First-principles data

HSE predicts that monoclinic W2AgErO8 (C2/m) (remark: 4f levels left out) has a computed energy band gap of 4.5 eV.